ZnCo2Zr3 in P4/mmm, neutral Zn vacancy, supercell size: 24 atoms / r2SCAN+rVV10 (remark: doubtful: the cells may be in different spin or electronic states, so their differences needn't come from the stated change) / density of states within about 0.4 eV of the Fermi level: 0.682 states/eV per atom / net spin moment of the cell: 8.283 μB
B2 rhodium aluminide in Pm-3m, Pt-for-Rh substitution, 1 out of 16 / AM05 / density of states within about 0.4 eV of the Fermi level: 0.389 states/eV per atom
Ni5FeP in P4/mmm, Mn-for-Fe substitution, 1 out of 4 / r2SCAN+rVV10 / density of states within about 0.4 eV of the Fermi level: 0.488 states/eV per atom / spin polarisation near the Fermi level: -17.70 % / net spin moment of the cell: 19.88 μB / largest spin moment on one atom: 3.872 μB
InAgZr6 in Pm-3 / r2SCAN+D3(BJ)-ATM+SOC / density of states within about 0.4 eV of the Fermi level: 0.913 states/eV per atom
W5V4 in I4/mmm, neutral vanadium-on-W antisite (14-fold site), supercell size: 27 atoms / WC / density of states within about 0.4 eV of the Fermi level: 0.905 states/eV per atom
AlAu in I4/mcm, Zn-for-Al substitution, 1 out of 16 / optPBE-vdW / density of states within about 0.4 eV of the Fermi level: 0.280 states/eV per atom
Ti4Cu2O in Fd-3m, Hf substituting for Ti (6-fold site), 1 in 16 / r²SCAN / density of states within about 0.4 eV of the Fermi level: 0.614 states/eV per atom / spin polarisation near the Fermi level: -19.85 % / net spin moment of the cell: 8.797 μB / largest spin moment on one atom: 0.428 μB
Zr4ScSe8 in R-3m, neutral Se vacancy (3-fold site), supercell size: 26 atoms / r²SCAN / density of states within about 0.4 eV of the Fermi level: 0.515 states/eV per atom
Cu3SbSe4 in I-42m, Ta substituting for Cu (site 2 of 2), 1 in 12 / HSE / density of states within about 0.4 eV of the Fermi level: 0.246 states/eV per atom
iron disilicide in P4/mmm, Nb-for-Si substitution, 1 out of 16 / HSE / density of states within about 0.4 eV of the Fermi level: 0.240 states/eV per atom
Pt3In7 in Im-3m, Cu substituting for In (4-fold site), 1 in 28 / GGA-PBEsol / density of states within about 0.4 eV of the Fermi level: 0.282 states/eV per atom
Al6Ta5 in Cmmm / MS-PBEl / density of states within about 0.4 eV of the Fermi level: 0.502 states/eV per atom
AlB2-type molybdenum diboride, F-for-B substitution, 1 out of 16 / LDA / density of states within about 0.4 eV of the Fermi level: 0.449 states/eV per atom
GaMoNbTi in P4mm, Pb-for-Ga substitution, 1 out of 8 / r²SCAN / density of states within about 0.4 eV of the Fermi level: 0.484 states/eV per atom
YCuSi in P63/mmc, neutral Y interstitial, 24-atom cell / r2SCAN-L / density of states within about 0.4 eV of the Fermi level: 0.464 states/eV per atom
delta-Sb2Te, S-for-Te substitution (3-fold site), 1 out of 12 / r²SCAN (remark: doubtful) / density of states within about 0.4 eV of the Fermi level: 0.155 states/eV per atom
paramelaconite (Cu4O3), Be-for-Cu substitution (4-fold site), Be doping level: 12.5% / BLYP / density of states within about 0.4 eV of the Fermi level: 0.351 states/eV per atom / spin polarisation near the Fermi level: -6.52 % / net spin moment of the cell: 1.952 μB / largest spin moment on one atom: 0.438 μB
Si2GeC2 in Cm / AM05 / density of states within about 0.4 eV of the Fermi level: 0.088 states/eV per atom
Sr2Ir4SnSb3 in C222 / LDA / density of states within about 0.4 eV of the Fermi level: 0.563 states/eV per atom
YSc2Zn in P4mm / r2SCAN+SOC / density of states within about 0.4 eV of the Fermi level: 1.283 states/eV per atom
LaRh2P2 in P3221, neutral La interstitial, 30-atom cell / HSE / density of states within about 0.4 eV of the Fermi level: 0.327 states/eV per atom
PdPt3Te8 in C2/m, S-for-Te substitution (site 1 of 3), 1 out of 24 / SG4 / density of states within about 0.4 eV of the Fermi level: 0.414 states/eV per atom
BiGa2Sr5 in Fmmm, Zn-for-Ga substitution, 1 out of 8 / rev-vdW-DF2 (remark: doubtful: the average over energy may be far from the value at the Fermi level itself, and can even change the other way) / density of states within about 0.4 eV of the Fermi level: 0.842 states/eV per atom
Al3IrTa2 in P63/mmc / GGA-PBEsol / density of states within about 0.4 eV of the Fermi level: 0.518 states/eV per atom